Calculated properties

r2SCAN+rVV10 gives GaSTe2Y4 in P2/m, monoclinic a plasma frequency of 3.24 eV, a rms Fermi velocity of 5.21 ×10⁵ m/s, a resistivity times mean free path of 25.7 ×10⁻¹⁶ Ω m², a lowest plasma frequency of 2.67 eV, a highest plasma frequency of 3.53 eV and a resistivity times mean free path along best axis of 21.1 ×10⁻¹⁶ Ω m². HSE predicts that Na10Sn12Yb in I-43m, cubic has a calculated band gap of 1.06 eV. r2SCAN+U gives CsTiP2O7 in P21/c an other spins edge below the valence band top of 2.48 eV and an other spins edge above the conduction band bottom of 0.66 eV. r²SCAN predicts that Li2SbScSe4 in P2/m, monoclinic has an energy above hull of 18 meV/atom, a cohesive energy of 3.74 eV/atom, a density of 4.68 g/cm³ and a formation energy with spin-orbit coupling of -1.251 eV/atom. r²SCAN predicts that Cu7In3 in P-1, triclinic (remark: metallic, and in good metals electrons carry most of the heat) has a bulk over shear modulus of 2.41, a longitudinal sound speed of 4.49 km/s, a transverse sound speed of 2.32 km/s, a mean sound speed of 2.60 km/s, a Debye temperature of 318 K and a minimum lattice thermal conductivity of 0.86 W/(m K). r²SCAN gives Fe2IrZr3 in P4/mmm, tetragonal a states at Fermi level with spin-orbit coupling of 0.62 per eV per atom and a cohesive energy with spin-orbit coupling of 5.75 eV/atom. r²SCAN predicts that Cu4Si4YZr in P4/mmm, tetragonal has a shear modulus of 81.2 GPa, a Young's modulus of 204 GPa, a Poisson ratio of 0.26, a density of 6.10 g/cm³, a hydrostatic bulk modulus of 139 GPa and a universal anisotropy index of 0.16. r²SCAN gives the 99Ru Mössbauer spectrum of LaRuSn in Pnma an isomer shift against Ru metal (Ru) of -0.49 mm/s, a quadrupole coupling (Ru) of 1.21 mm/s, a field gradient Vzz (Ru) of 15.6 ×10²¹ V/m² and a field gradient's asymmetry (Ru) of 0.37. HSE predicts that Fe2HNaO8P2 in P-1, triclinic has a calculated least direct gap of 3.83 eV. r2SCAN+rVV10 predicts that BaFe2Se3 in Pmc21, orthorhombic has an electrons per atom (filled shells, Ba 5p) of 6.0, a band centre from the valence band top (filled shells, Ba 5p) of -13.31 eV, an electrons per atom (filled shells, Fe 3d) of 6.5, a band centre from the valence band top (filled shells, Fe 3d) of -2.93 eV, an electrons per atom (filled shells, Se 4p) of 5.0 and a band centre from the valence band top (filled shells, Se 4p) of -2.87 eV. r2SCAN+rVV10 gives C17H17N3O3 in P-1, triclinic an electron mass (at 6° from c) of 2.1 m_e, an electron mass (at 23° from the normal to the bc plane) of 6.2 m_e and an electron mass (at 19° from [1−10]) of 8.1 m_e. r2SCAN+rVV10 shifted to the HSE06 gap predicts that PbSe4Tl2Zr in C2/c, monoclinic has a refractive index at long wavelengths of 3.25, an electronic permittivity of 10.5, a refractive index at 589 nm of 3.97, a birefringence at long wavelengths of 0.085, a birefringence at 589 nm of 0.149 and an onset of direct absorption at 1 per μm of 1.90 eV. r²SCAN predicts that BiSc4N2S in P-6m2 has a reflectance (450 nm) of 33 %, a reflectance (550 nm) of 49 %, a reflectance (633 nm) of 57 % and a reflectance (650 nm) of 58 %. r2SCAN+U predicts that CdO10P2V2 in P21/c, monoclinic has a net magnetic moment of 0.13 μB/atom. r²SCAN gives Ag2LaMg4 in P42/mnm, tetragonal an electrons per atom (filled shells, La 5d) of 2.6, a band centre from the Fermi level (filled shells, La 5d) of -1.62 eV, an electrons per atom (filled shells, La 4f) of 0.1, a band centre from the Fermi level (filled shells, La 4f) of -1.37 eV, an electrons per atom (filled shells, Ag 4d) of 9.8 and a band centre from the Fermi level (filled shells, Ag 4d) of -5.33 eV. r2SCAN+rVV10 shifted to the HSE06 gap gives K5AuO2Se in P4/mmm a refractive index at 589 nm (across c) of 1.78 and a refractive index at 589 nm (along c) of 1.92. r²SCAN gives Mo4Ta3 in R-3m, rhombohedral an elastic constant (C11) of 382 GPa, an elastic constant (C12) of 172 GPa, an elastic constant (C13) of 190 GPa, an elastic constant (C33) of 346 GPa, an elastic constant (C44) of 128 GPa and an elastic constant (C14) of -23.9 GPa. r2SCAN+rVV10 predicts that CdNpI6 in P-31m has an electrons per atom (filled shells, Cd 4d) of 10, a band centre from the valence band top (filled shells, Cd 4d) of -8.00 eV, an electrons per atom (filled shells, Np 6d) of 2.4, an electrons per atom (filled shells, Np 5f) of 4.0, a band centre from the valence band top (filled shells, Np 5f) of -0.86 eV and an electrons per atom (filled shells, I 5p) of 5.2. r²SCAN predicts that Na2PdPtO4 in P2/m has an electron density of states mass of 3.0 m_e, an effective density of conduction states at 300 K of 1.3e+20 per cm³, a distance to the next conduction band of 0.95 eV, a hole mass of 3.7 m_e, a hole density of states mass of 5.5 m_e and an effective density of valence states at 300 K of 3.3e+20 per cm³. r2SCAN+rVV10 shifted to the HSE06 gap predicts that KHfH2Cl8 in P-1 has a calculated onset above band gap of 0.06 eV, an onset of direct absorption at 10 per μm of 2.37 eV, a direct absorption at 589 nm of 4.9 per μm and an efficiency of an ideal solar cell 0.5 μm thick by direct absorption of 21.7 %. r²SCAN predicts that BaIr2Ni in R-3m, rhombohedral has a nearest neighbours (Ni–Ir) of 2.51 Å and a nearest neighbours (Ba–Ir) of 3.02 Å. r2SCAN+rVV10 predicts that Te3Zr in P21/m, monoclinic has a reflectance (450 nm) of 36 %, a reflectance (550 nm) of 36 %, a reflectance (633 nm) of 40 % and a reflectance (650 nm) of 41 %. r2SCAN+U+rVV10 gives Br6CrGaIn2 in R-3, rhombohedral an energy above hull of 93 meV/atom and a density of 4.59 g/cm³. r²SCAN predicts that La2NiPd3Ga4 in P-4m2 has an absorption of a small sphere in water (400 to 700 nm) of 26 μm²/μm³ and an absorption of a small sphere in water (700 to 1350 nm) of 5.1 μm²/μm³.